formula, space group, method, result
SrGa3Cr9O19, P6_3/mmc, r2SCAN+U, calculated direct gap Eg^dir 2.31 eV
RhPt2Ge3, R-3c, r²SCAN, ε2 at 3 eV excluding the intraband (Drude) term 9.9; ε2 at 5 eV excluding the intraband (Drude) term 10
La3Ni4Zn2, C2/m, r²SCAN, volume-normalized absorption cross section of a small nanosphere in water (400–700 nm) 15 μm²/μm³; volume-normalized absorption cross section of a small nanosphere in water (700–1350 nm) 5.1 μm²/μm³
TiCoRhAl, F-43m, r²SCAN, shear modulus μ 102 GPa; E 259 GPa; Poisson ratio (ν) 0.27; density 7.38 g/cm3; bulk modulus (K) 191 GPa; AU 0.27
Ca5In4Sb5, P4nc, r2SCAN+rVV10, calculated band gap 0.00 eV
Ca4TcN5, I4, r²SCAN, ab-plane hole mass 4.7 mₑ; mh* (∥ c) 3.7 mₑ
AlCrTiO6, P4_2nm, r2SCAN+U, average atomic basin volume of aluminum from Bader analysis 3.2 Å³; average atomic basin volume of chromium from Bader analysis 6.3 Å³; average atomic basin volume of titanium from Bader analysis 6.7 Å³; average atomic basin volume of oxygen from Bader analysis 11.6 Å³
ScTiNi, Pnma, r²SCAN, ε2 at 3 eV excluding the intraband (Drude) term 17; ε2 at 5 eV excluding the intraband (Drude) term 6.6